Simulation summary

r²SCAN+rVV10 run on bare Ir(111), band of the symmetric C-H stretch of CH3 bonded to Si (3 modes per cell) at the reacting site before the step Cl* + SiMe3* → SiMe3Cl (earlier: SiMe3Cl dissociates at its bond to Cl), 1.0 nm² cell finished: ⟨d⟩ of the stretching bonds = 1.097 Å, Cartesian IFC between the bonded atoms in the bond direction = 29.3 eV/Å²
PBEsol ΔSCF on r²SCAN+rVV10 geometries run on amorphous Ta2O5 with 4.7 OH per nm², C atom (in C8H20N2OTa; bonded to 3 H and C; C-C 1.52 Å) of the adsorbed product of the step O-Ta(NtBu)(NEt2)2* + H2O → O-Ta(NtBu)(NEt2)(OH)* + HNEt2 (earlier: Ta(NtBu)(NEt2)3 binds at O-H and loses NEt2 as HNEt2), coverage 0.79 per nm² (remark: its lab check passed, but had no case like this; one small patch, and a learned potential made the glass; the surface is metastable, as it has a lower form; the product may have lower forms) finished: BE(C 1s) relative to E_vac of the surface prior to adsorption (single-line experimental calibration) = 289.67 eV
HSE06 on r²SCAN geometries run on additional molybdenum atom in the amorphous ZrSiO4 matrix, charge state 0, averaged over the lowest-energy site in each cell (remark: not checked against measurements; a learned potential made the glass) finished: solution energy relative to an isolated Mo atom = -1.64 eV
DD-PBE0 on HSE06 geometries run on 3C-silicon carbide, Au substituting for Si, 3C polytype, charge +1, spin 1, about C1 symmetry, nucleus: Si with 4 C at 1.87 to 1.88 Å, 1.87 Å from the atom with the most spin (remark: the ground state is unsure; the isotropic part lacks core polarization) finished: isotropic ²⁹Si hyperfine parameter A_iso = 9.23 MHz, A_dip(²⁹Si) (A∥ = A_iso + 2A_dip) = 0.14 MHz
r²SCAN + a Boltzmann size-effect model run on B4Nb3 [#71], (101) single crystal, transport along [010], fully diffuse surface scattering (p = 0) (remark: not checked against measurements; its bulk resistivity comes from a calculation that missed its lab check) finished: square-wire resistivity at 295 K and 5 nm linewidth = 35.4 micro-ohm cm, square-wire resistivity at 295 K and 10 nm linewidth = 22.6 micro-ohm cm, square-wire resistivity at 295 K and 20 nm linewidth = 16.1 micro-ohm cm
vdW-DF2 run on bare Al(111) with adsorbed AlMe2(OiPr), associative (non-dissociative) adsorption at 0.91 nm⁻² finished: minimum O-Al distance between adsorbate O and surface Al = 1.88 Å
ωB97X-D3(BJ) run on product complex of the gas-phase protolysis Ru(Me-amd)2(CO)2 + CH3OH → Ru(Me-amd)(CH3O)(CO)2 + HMe-amd, singlet; HMe-amd: N,N'-dimethylacetamidine, Me-amd: N,N'-dimethylacetamidinate finished: separation of the hydrogen and nitrogen atoms between which the reaction forms a bond = 1.06 Å, Mayer bond order of the H–N bond formed in the reaction = 0.83
one-shot HSE06 on r²SCAN+rVV10 orbitals and geometries run on freestanding (101)-oriented HfO2 thin film 4 cation layers thick, cut from the ferroelectric orthorhombic Pca2_1 phase, polar axis [001], positive face: F⁻ added, negative face: O → F, 1 each per 36 Å² (remark: not checked against measurements; the bare film is only metastable) finished: per-pair energy of placing charges on the bare film's surfaces by reaction with HF and elimination of H2O (negative means energetically favourable) = -3.628 eV, change in ionization potential relative to the bare film (from the bulk VBM, averaged over both surfaces) = 1.14 eV
r²SCAN-D4/SMD//B3LYP-D4 run on H3PO4 + Hf(OH)3(NHHfF3) reaction yielding P(O)(OH)2(OHfF3) + Hf(OH)3(NH2) in water, 1 M undissociated species in pure water, implicit solvent only (remark: checked against only a few measurements) finished: reaction free energy at 25 °C = -63.0 kJ/mol
optB88-vdW on rev-vdW-DF2 geometries run on bare CoSi2(111), ending in a Si-Co-Si trilayer, ordered monolayer of the thiol C12H26S (R-SH → RS* + ½ H2, R = dodecyl), surface density 3.28 molecules per nm², 2 in each cell (remark: this kind of calculation missed its lab check; such changes were mostly too negative; noisy by about 0.05 eV) finished: work-function modification Δϕ due to the coating = -1.52 eV
r²SCAN with HSE06 band edges run on alpha-gallium oxide [#167], Co substituting for Ga (remark: a further charge may be stable; this method missed its lab check) finished: most positive thermodynamically stable charge state = 2 e, lowest stable charge state q = -1 e
LC-ωPBE-D3(BJ)/SMD//B3LYP-D4 with no outer waters run on equilibrium [TaO(OH)4(H2O)]⁻ + C2H4O3 ⇌ [Ta(C2H2O3)(OH)4]⁻ + 2 H2O in aqueous solution, ligand, in any protonation state: glycolate (remark: not checked against measurements, and ωB97M-V/SMD's mean absolute error on binding constants is 9.3 log units) finished: log10(Keq) at T = 25 °C = 12.5
DD-PBE0 on HSE06 geometries run on α-alumina [#167], pair made of Ga substituting for Al and La substituting for Al, charge +1, spin 1/2, about C1 symmetry, nucleus: Al with 6 O at 1.83 to 1.95 Å, 1.92 Å from the atom with the most spin (remark: the isotropic part lacks core polarization) finished: a_iso(²⁷Al) = -13.5 MHz, b(²⁷Al) = (A∥ − A_iso)/2 = 2.17 MHz
rev-vdW-DF2 run on CHC(O)CHC(O)O on the (111) surface of platinum finished: Bader charge on the adsorbate (net) = -0.69 e, ΔΦ (after minus before adsorption) at one adsorbate per 1.29 nm² = 0.35 eV, top harmonic vibrational frequency of the adsorbed species = 3012 cm^-1
RPBE ΔSCF on r²SCAN+rVV10 geometries run on bare Rh(111), C atom (in C3NiO3; bonded to O and Ni) of the adsorbed product of the step Ni(CO)4 → Ni(CO)3* + CO*, coverage 1.01 per nm² (remark: not checked against measurements; the product may have lower forms) finished: C 1s BE shift (adsorbate-free surface WF added, ref. C bound to O and Ni in Ni(CO)4 gas) = -2.98 eV
r²SCAN on HSE06 geometries run on aluminum nitride (AlN), pair made of O substituting for N and S substituting for N, charge +1, spin 1/2, about C1 symmetry, nucleus: S with 4 Al at 2.21 to 2.28 Å, part of the defect, 2.28 Å from the atom with the most spin (remark: this charge is never the stable one) finished: CQ(³³S) = -1.28 MHz, Voronoi spin population of the atom = -0.001 electrons
r²SCAN-D4//ωB97X-D3(BJ) run on gas-phase dissociation In(NH2)(NHtBu)2 → In(NHtBu)2 + NH2 (remark: not checked against measurements) finished: bond dissociation energy at 0 K = 2.71 eV
G0W0@ωB97X-D3(BJ)//ωB97X-D3(BJ) run on gaseous Ru(CO)2(PF3), name: dicarbonyl(trifluorophosphine)ruthenium (remark: not checked against measurements) finished: ionisation energy of occupied level 7, counted from the highest, degenerate levels grouped = 15.8 eV, ionisation energy of occupied level 8, counted from the highest, degenerate levels grouped = 15.9 eV, ionisation energy of occupied level 9, counted from the highest, degenerate levels grouped = 15.9 eV, ionisation energy of occupied level 10, counted from the highest, degenerate levels grouped = 16.2 eV, ionisation energy of occupied level 11, counted from the highest, degenerate levels grouped = 17.3 eV, ionisation energy of occupied level 12, counted from the highest, degenerate levels grouped = 18.5 eV
r²SCAN+rVV10//rev-vdW-DF2 run on reaction Cu(hfac)(cod)(g) + 4/3 (CH3)3CNH2(g) → Cu(s) + 11/8 cyclo[CHCHCHCHCHCHCHCH](g) + 4/3 CH3C(CH2)CH3(g) + 2 CO(g) + 2/3 N2(g) + 6 HF(g), cod: 1,5-cyclooctadiene, hfac: hexafluoroacetylacetonate (remark: this method missed its lab check, putting depositions too far uphill) finished: electronic contribution to the reaction energy = 5.13 eV, free energy of reaction, ΔGr, at 200 °C and a partial pressure of 1 bar for each gas = -2.34 eV, free energy of reaction, ΔGr, at 300 °C and a partial pressure of 1 bar for each gas = -3.74 eV, free energy of reaction, ΔGr, at 400 °C and a partial pressure of 1 bar for each gas = -5.14 eV
transition-state theory on r²SCAN+rVV10 run on clean GaN(10-10), with one Mg atom in the nearest like top site that isn't bonded to the site, reaction Ga(CH3)3(g) → Ga(CH3)2* + CH3* (dissociative adsorption; Ga(CH3)2 goes to the N atom and CH3 to the Ga atom) at two bonded surface atoms (bare Ga and bare N), 1.32 nm² cell (remark: this method missed its lab check on barriers; a lower path may exist) finished: lg(k/s⁻¹), adsorbed state → TS, at 700 °C = 12.4, lg(k/s⁻¹), adsorbed state → TS, at 900 °C = 12.4, lg(k/s⁻¹), adsorbed state → TS, at 1100 °C = 12.5
LAK on r²SCAN geometries run on amorphous GaZnO_x (Ga/Zn = 2/1), O atom (neighbours Ga at 1.86 Å (which has 5 O), Ga at 1.87 Å (4 O), Ga at 1.88 Å (3 O); 2.85 Å from the defect) at an O vacancy (charge +1; the missing O was bonded to 3 Ga; nearest metals Ga at 1.6 Å, Ga at 2.1 Å, Ga at 2.2 Å, Ga at 3.1 Å and Zn at 3.3 Å) (remark: a learned potential made the glass; this form is never the stable one in HSE06) finished: atomic s spin population ρs in the PAW sphere = 0.006 electrons, np↑ − np↓ within the atomic PAW sphere = 0.055 electrons
r²SCAN+rVV10 run on ZrO2:(La,Ta) in the polar Pca2₁ phase, on 6.25% and 6.25% of cation sites respectively, on a (001) polar-phase template at +2% epitaxial strain, in its own energetically favored orientation, one Zr28La2Ta2O64 quasirandom configuration finished: average AIM (Bader) charge of La = 2.16 e, average AIM (Bader) charge of Zr = 2.69 e, average AIM (Bader) charge of Ta = 3.02 e, average AIM (Bader) charge of O = -1.34 e
harmonic transition-state theory on optB88-vdW//rev-vdW-DF2 run on WCl6* dissociation to WCl5* + Cl* over Cl-precovered (6.4 nm⁻²), Si-terminated tetragonal WSi2(112), slab cell with a surface area of 1.24 nm² (remark: the same calculation in rev-vdW-DF2 missed its lab check on clean surfaces' barriers; the layer has a lower arrangement that the search missed; the barrier may be too high, as the path starts above the reactants' lowest state; the surface itself rearranges; the layer rearranges into a higher form than its reference, and a lower one may exist; may include a further rebuilding of the surface; any barrier to entering the layer is left out; may be too fast, as any rise to the separated fragments isn't counted) finished: common logarithm of the reaction probability per surface collision from the gas phase at 300 °C, layer blocking not included = -0.2
PBEsol ΔSCF on r²SCAN geometries run on Ti3AlC(001)/monoclinic HfO2(001)/Ti3AlC(001), Ti atom (bonded to 1 N at 2.08 Å, 1 O at 2.47 Å and 4 Al at 2.73 to 3.03 Å; bonded to the added N; in the electrode's outer plane) at N on C's site (2.1 Å into the electrode from the electrode's outer plane) in a stack (remark: atoms' shifts narrowly missed their lab check; one small model of the interface; the stack's own moments are left out) finished: change in the same atom's Ti 2p binding energy on introducing the defect = -0.08 eV, initial-state contribution to the Ti 2p core-level shift relative to the same atom without the defect = -0.04 eV, Ti 2p chemical shift due to final-state effects, relative to the same atom in the defect-free system = -0.04 eV